First-principles data

Calculations on S on Si's site near the interface of pseudomorphic Si0.75Ge0.25 on Si(001) (3.4 Å into the Si from interface 1) with r2SCAN meta-GGA (remark: one site in one model; shallow levels aren't counted) yield an equilibrium charge state with E$_F$ = E$_{VBM}$ of Si$_{0.75}$Ge$_{0.25}$ of 1 e and a q (E$_F$ at Si$_{0.75}$Ge$_{0.25}$ CBM) of 0.00 e.